Lu3GaSe2 [Immm]
functional: r2SCAN+rVV10
net moment: 0.0 μB per atom

AsSSc2 [R-3m, #166]
functional: r2SCAN
net moment: 0.0 μB per atom

Ti4Fe5Sb4 [P-43m]
functional: r2SCAN
remark: the magnetic order is undecided
net moment: 0.4 μB per atom

B11Be5FLa4O27 [P1, #1]
functional: r2SCAN
net moment: 0.0 μB per atom

lithium barium bismuth fluoride Li2BaBiF6 [Fm-3m, #225]
functional: r2SCAN
net moment: 0.1 μB per atom

Ge7O16Ti [P2/m, #10]
functional: r2SCAN
net moment: 0.0 μB per atom

holmium nickel tantalum oxide Ho3Ni2TaO9 [P21/c, #14]
functional: r2SCAN+U
remark: 4f moments left out
net moment: 0.0 μB per atom

ClCuIn2Se3 [Cm, #8]
functional: HSE06+D3
net moment: 0.0 μB per atom

rhodium tin sulfide Rh2Sn3S3 [R-3, #148]
functional: r2SCAN+rVV10
net moment: 0.0 μB per atom

Rh2B [Fm-3m]
functional: PBEsol
net moment: 0.0 μB per atom

MAX-phase Hf2NSn
functional: r2SCAN
net moment: 0.0 μB per atom

GeMgO4Zn [P4122, #91]
functional: HSE06
net moment: 0.0 μB per atom